Calculated properties

Task: estimate the WC result for C15 TiCo₂.
Answer: N(E) within ~0.4 eV of E_F 1.388 states/eV per atom

Task: estimate the LDA result for Zr₂AlC MAX phase.
Answer: N(E) within ~0.2 eV of E_F 0.346 states/eV per atom